Computed values

r2SCAN shifted to the HSE06 gap gives the magnesium zinc beryllium oxide MgZn₂BeO₄ [I4̄2m, No. 121] an E_onset (direct absorption, α = 1/μm) of 4.00 eV, a calculated absorption onset relative to the band gap of 0.02 eV, an E_onset (direct absorption, α = 10/μm) of 4.81 eV, an optical absorption coefficient for vertical transitions at a wavelength of 589 nm of 0.00 per μm and an ideal solar cell efficiency η (thickness L = 0.5 μm, direct absorption) of 0.0 %.